We ran DFT-r2SCAN on AcCdGa₃ (I-4m2, tetragonal) and found that its G is 38 GPa and its tensile modulus is 96 GPa.
We ran DFT-r2SCAN on Ru₂SiV (P4/mmm, tetragonal) and found that its G is 138 GPa and its tensile modulus is 355 GPa.
We ran DFT-r2SCAN on As₂Be₃Li₃P (P4/nmm, tetragonal) and found that its G is 40 GPa and its tensile modulus is 98 GPa.
We ran DFT-r2SCAN on TiV5B8 (P-4m2) and found that its G is 258 GPa and its tensile modulus is 595 GPa.
When MoBO3 (P63/m) is calculated with r2SCAN+U, the G is 37 GPa and the tensile modulus is 93 GPa.
We ran r2SCAN+rVV10 on ordered Na₀.₅Li₂.₅P (P4/mmm, tetragonal) and found that its G is 38 GPa and its tensile modulus is 88 GPa.
We ran r2SCAN+rVV10 on BeSnSb2 (P-4m2) and found that its G is 32 GPa and its tensile modulus is 81 GPa.
When GeKMgNaO₄ (Pca2₁, orthorhombic) is calculated with r2SCAN+rVV10, the G is 35 GPa and the tensile modulus is 90 GPa.
We ran DFT-r2SCAN on ordered TaGe₀.₂₅Si₁.₇₅ (P3₂12, trigonal) and found that its G is 154 GPa and its tensile modulus is 364 GPa.
We ran r2SCAN+rVV10 on changchengite (BiIrS) and found that its G is 84 GPa and its tensile modulus is 211 GPa.
We ran r2SCAN+U on BO₃W (P6₃/m, hexagonal) and found that its G is 32 GPa and its tensile modulus is 82 GPa.
We ran DFT-r2SCAN on zircon-type lutetium orthovanadate (I4₁/amd, tetragonal) and found that its G is 58 GPa and its tensile modulus is 155 GPa.
We ran DFT-r2SCAN on Ba6Bi7O21 (R-3) and found that its G is 69 GPa and its tensile modulus is 173 GPa.
We ran DFT-r2SCAN on CdMo₃O₁₆Y₄ (P2/c, monoclinic) and found that its G is 43 GPa and its tensile modulus is 113 GPa.
We ran DFT-r2SCAN on CoFe₃Ti₄ (Im-3m, cubic) and found that its G is 88 GPa and its tensile modulus is 214 GPa.
We ran DFT-r2SCAN on YCrO4F (C2/m) and found that its G is 28 GPa and its tensile modulus is 75 GPa.
We ran DFT-r2SCAN on MgSn3Sb3As (Pm-3m) and found that its G is 23 GPa and its tensile modulus is 61 GPa.
We ran DFT-PBEsol on Cr₂Ge₃Ti₃ (P6₃/mcm, hexagonal) and found that its G is 67 GPa and its tensile modulus is 177 GPa.
We ran r2SCAN+rVV10 on Cl₂HHo (P6₃/mmc, hexagonal) and found that its G is 21 GPa and its tensile modulus is 52 GPa.
When In₂LiS₄ (Fd-3m, cubic) is calculated with DFT-r2SCAN, the G is 14 GPa and the tensile modulus is 39 GPa.
When Pd3SnO8 (Pm) is calculated with DFT-r2SCAN, the G is 76 GPa and the tensile modulus is 196 GPa.
When As₂La₃O₄Rh₂ (I4/mmm, tetragonal) is calculated with DFT-r2SCAN, the G is 42 GPa and the tensile modulus is 106 GPa.
We ran r2SCAN+D4 on Ag₂Li₄Te₃ (P-3m1, trigonal) and found that its G is 13 GPa and its tensile modulus is 36 GPa.
When Mg4FeO5 (P21/m) is calculated with r2SCAN+U, the G is 59 GPa and the tensile modulus is 154 GPa.